First-principles data

When tungsten replacing titanium in ScTi2Al4 (space group I4/mmm) (1-in-8 replacement) is calculated with r2SCAN+SOC (remark: doubtful: it includes the strain energy of another functional's geometry), the substitution energy is 0.33 eV.
When gallium replacing tin (next to 3 S and 3 Se) in Sn2GeS2Se4 (space group P3m1) (1-in-8 replacement) is calculated with r2SCAN+D3(BJ), the substitution energy is 0.59 eV.
We ran GGA-PBEsol on a neutral native cobalt interstitial in MoCo3Si5 (space group I-4m2) (simulation box of 36 atoms) and found that its density of states within about 0.4 eV of the Fermi level is 0.265 states/eV per atom.
When KAlTi2O6 (space group C2/c) is calculated with MACE-MPA-0 (machine-learned potential), the lowest optical phonon at the zone centre (negative if imaginary) is 34.52 cm⁻¹.
We ran WC on a (10-10) slab of Sc3Pd2Al3Si (space group P-62m) (thickness t = 12.2 Å) and found that its density of states within about 0.2 eV of the Fermi level is 0.535 states/eV per atom.
We ran GGA-PBEsol on a neutral vacant nitrogen site (next to 1 Al, 2 Ga and 1 Y) in YGaAl2N4 (space group Pm) (simulation box of 32 atoms) and found that its net spin moment of the cell is 0.926 μB and its largest spin moment on one atom is 0.053 μB.
We ran r2SCAN+SOC on palladium replacing niobium (site 2 of 2) in NbSe2 (space group P63/mmc) (1-in-16 replacement) (remark: doubtful: the cells may differ in a second way, such as a distortion that only some of them made, so their differences needn't come from the stated change) and found that its density of states within about 0.4 eV of the Fermi level is 0.481 states/eV per atom.
When a (110) film of PtSi (about 8 Å thick) is calculated with HISS, the calculated band gap is 0.00 eV.
We ran r2SCAN+SOC on mercury replacing gallium (site 1 of 3) in Ca4MgGa3 (space group P4/mmm) (1-in-12 replacement) and found that its density of states within about 0.4 eV of the Fermi level is 0.438 states/eV per atom.
When a (100) slab of SrZnBiSb (space group I4/mmm) (thickness t = 4.5 Å) is calculated with GGA-PBEsol, the surface energy is 0.55 J/m2.
When CaCo4Cu3O12 (space group Im-3) is calculated with GGA-PBEsol, the density of states within about 0.4 eV of the Fermi level is 0.667 states/eV per atom, the spin polarisation near the Fermi level is -19.28 % and the largest spin moment on one atom is 0.336 μB.
When VPtGa (space group I4mm) is calculated with optB86b-vdW, the calculated band gap is 0.00 eV.